Task: estimate the r²SCAN on HSE06 geometries result for Au on Si's site next to N on Si's site in diamond cubic Si (Fd-3m) (charge 0, spin 1, about C3v symmetry, nucleus: Si with 4 Si at 2.34 to 2.36 Å, 3.82 Å from the atom with the most spin, mean of 3 alike) (remark: the ground state is unsure; the isotropic part lacks core polarization).
Answer: Fermi-contact hyperfine coupling a for silicon-29 2.53 MHz and ²⁹Si anisotropic HFCC A_aniso (A∥ = A_iso + 2A_aniso) 0.42 MHz

Task: estimate the DD-PBE0 on HSE06 geometries result for F on C's site next to interstitial F in 4H-SiC (P63mc) (4H polytype, charge +1, spin 1/2, on the quasi-cubic site of C, about C1 symmetry, nucleus: Si with 1 F at 1.80 Å and 3 C at 1.83 to 1.85 Å, 3.63 Å from the atom with the most spin) (remark: probably depends on the cell's size; the isotropic part lacks core polarization).
Answer: Fermi-contact hyperfine coupling a for silicon-29 -33.7 MHz and ²⁹Si anisotropic HFCC A_aniso (A∥ = A_iso + 2A_aniso) -17.7 MHz

Q: What does HSE06 hybrid DFT give for As on N's site in beta-Si3N4 (P63/m) (charge +1, spin 1/2, on the N site with 3 Si at a mean 1.73 Å, about C3h symmetry, nucleus: Si with 3 N at 1.70 to 1.71 Å and 1 As at 2.18 Å, 2.18 Å from the atom with the most spin, mean of 3 alike) (remark: this charge is never the stable one; the isotropic part lacks core polarization)?
A: The Fermi-contact hyperfine coupling a for silicon-29 is 20.5 MHz and the ²⁹Si anisotropic HFCC A_aniso (A∥ = A_iso + 2A_aniso) is 1.12 MHz.

Q: What does r²SCAN on HSE06 geometries give for the (Sn_Si–Oᵢ) defect complex in alpha-quartz SiO₂ (P3₂21) (charge +1, spin 1/2, about C1 symmetry, nucleus: Si with 4 O at 1.60 to 1.62 Å, 4.33 Å from the atom with the most spin) (remark: the isotropic part lacks core polarization)?
A: The Fermi-contact hyperfine coupling a for silicon-29 is 0.86 MHz and the ²⁹Si anisotropic HFCC A_aniso (A∥ = A_iso + 2A_aniso) is -0.17 MHz.